Calculated properties

Q: What does DFT (PBEsol) give for the niobium chromium nitride NbCrN<sub>2</sub> in P4/mmm, no. 123 (-3% axial strain in the [100] direction) (remark: doubtful)?
A: The energy relative to the unstrained cell is 11.54 meV/atom.

Task: estimate the MACE-MPA-0 (machine-learned potential) result for the vanadium niobium oxide VNbO<sub>4</sub> in Cmmm, no. 65 (under biaxial strain of +1% in the (001) plane).
Answer: energy relative to the unstrained cell 1.775 meV/atom and mean in-plane stress, positive in tension 2.438 GPa

Q: What does SCAN give for the scandium bismuth aluminum oxide ScBi<sub>2</sub>AlO<sub>6</sub> in R3, no. 146 (ε<sub>biax</sub> = +3% in the (0001) plane, all other strains zero)?
A: The energy relative to the unstrained cell is 23.14 meV/atom and the mean in-plane stress, positive in tension is 9.498 GPa.

Q: What does MACE-MPA-0+D3(BJ) (machine-learned potential) give for ordered W<sub>0.25</sub>Mo<sub>0.75</sub>S<sub>2</sub> in Pmm2, no. 25 (under biaxial strain of -2% in the (010) plane)?
A: The energy relative to the unstrained cell is 17.07 meV/atom and the mean in-plane stress, positive in tension is -8.037 GPa.

Q: What does GFN1-xTB (tight binding) give for skippenite (Bi<sub>2</sub>Se<sub>2</sub>Te) in R-3m, no. 166 (-0.8% axial strain in the [11-20] direction)?
A: The energy relative to the unstrained cell is 0.210 meV/atom and the uniaxial stress, positive in tension is -0.304 GPa.

Q: What does PET-OMat-S (machine-learned potential) give for ordered Mg<sub>0.25</sub>Zn<sub>0.75</sub>Se<sub>0.5</sub>Te<sub>0.5</sub> in P3m1, no. 156 (under biaxial strain of +1.6% in the (0001) plane)?
A: The energy relative to the unstrained cell is 3.810 meV/atom and the mean in-plane stress, positive in tension is 1.347 GPa.

Task: estimate the PET-OMAD-S (machine-learned potential) result for the strontium niobium titanium oxide Sr<sub>2</sub>NbTiO<sub>6</sub> in P4/mmm, no. 123 (ε<sub>biax</sub> = +3% in the (110) plane, all other strains zero).
Answer: energy relative to the unstrained cell 26.81 meV/atom and mean in-plane stress, positive in tension 10.75 GPa

Task: estimate the PET-OMat-S (machine-learned potential) result for the vanadium cobalt nickel silicide VCoNiSi<sub>3</sub> in R3m, no. 160 (+2.4% axial strain in the [0001] direction).
Answer: energy relative to the unstrained cell 4.307 meV/atom and uniaxial stress, positive in tension 4.329 GPa

Q: What does GFN1-xTB (tight binding) give for ordered Sn<sub>0.625</sub>Ge<sub>0.375</sub> in P-43m, no. 215 (under biaxial strain of +1.2% in the (001) plane)?
A: The energy relative to the unstrained cell is 1.780 meV/atom and the mean in-plane stress, positive in tension is 0.771 GPa.

Task: estimate the DFT (r2SCAN) result for rhombohedral Ba<sub>2</sub>BiTaO<sub>6</sub> (under biaxial strain of +0.8% in the (0001) plane).
Answer: energy relative to the unstrained cell 1.479 meV/atom and mean in-plane stress, positive in tension 1.870 GPa

Q: What does DFT (PBE) give for GeO2 in I-4m2 (-1% biaxial strain in the (100) plane)?
A: The energy relative to the unstrained cell is 0.637 meV/atom and the mean in-plane stress, positive in tension is -0.438 GPa.

Task: estimate the Stillinger-Weber (force field) result for Cd3ZnSe4 in Pm (+0.8% uniaxial strain along [100]).
Answer: energy relative to the unstrained cell 0.484 meV/atom and uniaxial stress, positive in tension 0.722 GPa

Q: What does PET-OMat-S (machine-learned potential) give for Hf3NbO8 in P-4m2 (+2% biaxial strain in the (001) plane)?
A: The energy relative to the unstrained cell is 14.78 meV/atom and the mean in-plane stress, positive in tension is 10.30 GPa.

Task: estimate the DFT (PBEsol) result for the zinc gallium aluminum oxide ZnGaAlO<sub>4</sub> in Imma, no. 74 (ε<sub>biax</sub> = +1% in the (001) plane, all other strains zero).
Answer: energy relative to the unstrained cell 2.381 meV/atom and mean in-plane stress, positive in tension 4.097 GPa

Task: estimate the SevenNet-l3i5 (machine-learned potential) result for the Ru-Co compound RuCo in Pm, no. 6 (ε<sub>biax</sub> = +1.5% in the (001) plane, all other strains zero).
Answer: energy relative to the unstrained cell 7.786 meV/atom and mean in-plane stress, positive in tension 6.178 GPa

Q: What does PET-OMat-S (machine-learned potential) give for Ti<sub>2</sub>S<sub>3</sub>O in Amm2, no. 38 (-0.8% axial strain in the [010] direction)?
A: The energy relative to the unstrained cell is 0.625 meV/atom and the uniaxial stress, positive in tension is -1.524 GPa.

Task: estimate the BLYP result for ordered Hf<sub>0.5</sub>Zr<sub>0.5</sub>O<sub>2</sub> in Pmmn, no. 59 (+2% axial strain in the [010] direction).
Answer: energy relative to the unstrained cell 2.529 meV/atom and uniaxial stress, positive in tension 3.565 GPa

Q: What does DFT (PBEsol) give for perovskite-type rubidium niobate in Amm2, no. 38 (under biaxial strain of +2% in the (001) plane)?
A: The energy relative to the unstrained cell is 9.887 meV/atom and the mean in-plane stress, positive in tension is 5.940 GPa.

Q: What does PBE+D3(BJ) give for BiSb3SeTe5 in R3m (+0.75% shear strain between [100] and [010])?
A: The energy relative to the unstrained cell is 0.167 meV/atom and the shear stress is 0.226 GPa.

Q: What does DFT (PBEsol) give for In<sub>4</sub>Al<sub>2</sub>As<sub>5</sub>Sb in Cm, no. 8 (under biaxial strain of -2% in the (100) plane)?
A: The energy relative to the unstrained cell is 8.376 meV/atom and the mean in-plane stress, positive in tension is -2.348 GPa.

Task: estimate the DFT (PBE) result for SnSi<sub>2</sub>Ge<sub>3</sub> in Imm2, no. 44 (under biaxial strain of +1.2% in the (001) plane).
Answer: energy relative to the unstrained cell 2.507 meV/atom and mean in-plane stress, positive in tension 1.352 GPa

Q: What does PET-OMat-S (machine-learned potential) give for the ruthenium germanide RuGe in Pm-3m, no. 221 (+2.4% axial strain in the [001] direction)?
A: The energy relative to the unstrained cell is 7.679 meV/atom and the uniaxial stress, positive in tension is 7.134 GPa.

Q: What does GFN1-xTB (tight binding) give for a 2D sheet of MoSSe (+2.4% uniaxial strain along the shortest lattice vector)?
A: The energy relative to the unstrained cell is 4.101 meV/atom and the uniaxial stress, positive in tension is 1.669 N/m.

Task: estimate the PBE+D3(BJ) result for ZrPtS<sub>2</sub>Se<sub>2</sub> in C2/m, no. 12 (under biaxial strain of +0.5% in the (100) plane).
Answer: energy relative to the unstrained cell 0.324 meV/atom and mean in-plane stress, positive in tension 0.568 GPa

Q: What does Stillinger-Weber (force field) give for ordered Cd<sub>0.75</sub>Hg<sub>0.25</sub>Se<sub>0.5</sub>Te<sub>0.5</sub> in Pmm2, no. 25 (ε<sub>biax</sub> = -3% in the (001) plane, all other strains zero)?
A: The energy relative to the unstrained cell is 18.50 meV/atom and the mean in-plane stress, positive in tension is -3.341 GPa.

Q: What does CHGNet 0.3.0 (machine-learned potential) give for a 2D sheet of ordered Hf<sub>0.5</sub>Zr<sub>0.5</sub>S<sub>2</sub> (+1.2% uniaxial strain along the shortest lattice vector)?
A: The energy relative to the unstrained cell is 0.647 meV/atom and the uniaxial stress, positive in tension is 0.425 N/m.

Q: What does DFT (PBE) give for the scandium copper indium oxide ScCu<sub>2</sub>InO<sub>4</sub> in P2/m, no. 10 (under biaxial strain of -1% in the (001) plane)?
A: The energy relative to the unstrained cell is 1.812 meV/atom and the mean in-plane stress, positive in tension is -1.891 GPa.

Task: estimate the rigid-ion Morse (force field) result for ordered MnZr<sub>0.5</sub>Ti<sub>0.5</sub>O<sub>3</sub> in R3, no. 146 (+1% axial strain in the [1-100] direction).
Answer: energy relative to the unstrained cell 0.797 meV/atom and uniaxial stress, positive in tension 2.111 GPa

Task: estimate the PET-OMat-S+D3(BJ) (machine-learned potential) result for α-copper indium diselenide (under biaxial strain of +1% in the (001) plane).
Answer: energy relative to the unstrained cell 0.796 meV/atom and mean in-plane stress, positive in tension 0.509 GPa

Q: What does DFT (PBE) give for the magnesium sulfide MgS<sub>2</sub> in R-3m, no. 166 (+4.5% [0001]/[1-100] shear strain)?
A: The energy relative to the unstrained cell is 3.207 meV/atom and the shear stress is 1.059 GPa.

Q: What does PBE+D3(BJ) give for ordered Ge<sub>2.5</sub>Si<sub>0.5</sub>N<sub>4</sub> in R-3m, no. 166 (ε<sub>biax</sub> = +3% in the (0001) plane, all other strains zero) (remark: doubtful: it includes the strain energy of another functional's geometry)?
A: The energy relative to the unstrained cell is 20.95 meV/atom.

Q: What does MACE-MPA-0 (machine-learned potential) give for the niobium vanadium molybdenum sulfide NbV<sub>2</sub>MoS<sub>6</sub> in R3, no. 146 (under biaxial strain of +1% in the (0001) plane)?
A: The energy relative to the unstrained cell is 0.874 meV/atom and the mean in-plane stress, positive in tension is 0.793 GPa.